Calculated properties

| compound | space group | case | method | result |
|---|---|---|---|---|
| ordered Hg0.75Zn0.25Se | I-42m, #121 | - | LDA | enthalpy of formation -0.30 eV/atom |
| V4Rh(0 0 1) surface | C2/m, #12 | slab thickness = 10.5 Å | r²SCAN | surface energy per unit area 3.02 J/m^2 |